Simulation summary

formula; space group; system; functional; remark; computed band-gap energy [eV]
PbY₂Ta₂O₉; I4/mmm; at 4 gigapascals; HSE06; -; 3.19
WZrS₃Se; P3m1; +1.2% (0001) biaxial strain; LDA; -; 0.00
AgCuO; Cmme; -; HSE06; doubtful: the step to a band edge, which was taken from another method's bands, may not hold here; 1.57
InAlPSb; Pmm2; -; PBEsol+D3; -; 0.19